With DFT (PBEsol), we obtain for a (0001)-oriented surface of hexagonal lanthana (thickness t = 18.1 Å) an ionization energy of 5.51 eV.